| Formula | Space group | System | Method | Result |
|---|---|---|---|---|
| rock-salt LiI | - | +1% uniaxial strain along [001] | DFT-PBE | strain energy 0.230 meV atom⁻¹; σ$_{uniaxial}$ (tensile > 0) 0.264 GPa |
| BaCu$_2$Se$_2$ | I4/mmm | -0.5% biaxial strain in the (001) plane | MACE-MPA-0 (machine-learned potential) | strain energy 0.269 meV atom⁻¹; mean biaxial stress (tension positive) -0.386 GPa |
| gamma-TiAl | P4/mmm | -1.5% biaxial strain in the (001) plane | EAM (force field) | strain energy 4.554 meV atom⁻¹; mean biaxial stress (tension positive) -2.992 GPa |
| rutile GeO2 | P42/mnm | -3.6% biaxial strain in the (001) plane | PBE+D3(BJ) | strain energy 30.83 meV atom⁻¹; mean biaxial stress (tension positive) -14.88 GPa |
| CaC$_2$-I | - | +0.5% uniaxial strain along [110] | DFT-PBEsol | strain energy 0.102 meV atom⁻¹; σ$_{uniaxial}$ (tensile > 0) 0.526 GPa |
| rock-salt CaS | - | -0.8% biaxial strain in the (111) plane | DFT (LDA) | strain energy 1.085 meV atom⁻¹; mean biaxial stress (tension positive) -1.020 GPa |
| ordered Si$_{0.5}$Ge$_{0.5}$ | Pmma | -1.5% biaxial strain in the (001) plane | GFN1-xTB (tight binding) | strain energy 3.957 meV atom⁻¹; mean biaxial stress (tension positive) -1.833 GPa |
| Mg3ZnO4 | P4/mmm | -2.4% biaxial strain in the (001) plane | DFT-r2SCAN | strain energy 12.56 meV atom⁻¹; mean biaxial stress (tension positive) -9.242 GPa |
| D022 TaAl$_3$ | - | -2.4% biaxial strain in the (110) plane | PET-OMAD-S (machine-learned potential) | strain energy 17.77 meV atom⁻¹; mean biaxial stress (tension positive) -8.067 GPa |
| W | - | -1% biaxial strain in the (001) plane | PET-OMAD-S (machine-learned potential) | strain energy 4.358 meV atom⁻¹; mean biaxial stress (tension positive) -4.481 GPa |
| rock-salt PbSe | Fm$\bar{3}$m | +2.25% biaxial strain in the (001) plane, other dimensions held | PET-OMAD-S (machine-learned potential) | strain energy 10.97 meV atom⁻¹; mean biaxial stress (tension positive) 2.584 GPa |
| perovskite KTaO$_3$ | - | +2.4% biaxial strain in the (001) plane, other dimensions held | DFT-r2SCAN | strain energy 22.25 meV atom⁻¹; mean biaxial stress (tension positive) 11.30 GPa |